First-principles data

Compound; Symmetry; Functional; Remark; Result
Sr4Se2BrCl3; Cm; PBEsol; doubtful; orientationally averaged effective hole mass (harmonic average) 0.935 m0
cubic Ba2ScAsO6; Fm-3m, no. 225; LMBJ; doubtful; orientationally averaged effective hole mass (harmonic average) 1.570 m0
trigonal InGeTe3; P-31m, no. 162; r2SCAN+D3(BJ); doubtful; orientationally averaged effective hole mass (harmonic average) 0.295 m0
orthorhombic Al5NP3As; Imm2, no. 44; LDA; doubtful; orientationally averaged effective hole mass (harmonic average) 0.342 m0
Zr2GeSnO8; I-4; r2SCAN+rVV10; doubtful; orientationally averaged effective hole mass (harmonic average) 3.243 m0
orthorhombic Sn2GeSiO8; Cmmm, no. 65; r2SCAN; -; "orientationally averaged effective hole mass (harmonic average) 1.396 m0; G_Hill 127.9 GPa; VRH Young's modulus 326.6 GPa; Hill-averaged Poisson ratio 0.277; longitudinal wave velocity of the polycrystalline aggregate 8.131 km/s"
trigonal InCdBiCl6; P312, no. 149; PBEsol; -; "orientationally averaged effective hole mass (harmonic average) 0.785 m0; G_Hill 5.55 GPa; VRH Young's modulus 15.03 GPa; second-order elastic constant C11 32.19 GPa; second-order elastic constant C12 19.90 GPa"
ZnSiN2; R3m; LDA; -; "orientationally averaged effective hole mass (harmonic average) 0.704 m0; G_Hill 93.64 GPa; VRH Young's modulus 242.6 GPa; second-order elastic constant C11 345.2 GPa; second-order elastic constant C12 130.2 GPa"
orthorhombic Na4Au2PBi; Amm2, no. 38; PBEsol; doubtful: the gap is so narrow that the bands may be inverted; orientationally averaged effective hole mass (harmonic average) 0.252 m0
trigonal RbLiZnTe2; P3m1, no. 156; LDA; doubtful; orientationally averaged effective hole mass (harmonic average) 0.349 m0
trigonal InMnGaF6; P312, no. 149; r2SCAN+rVV10; -; "orientationally averaged effective hole mass (harmonic average) 2.334 m0; largest atomic spin magnetic moment 4.429 μB"
CaAg2S2; P-3m1; WC; -; orientationally averaged effective hole mass (harmonic average) 0.368 m0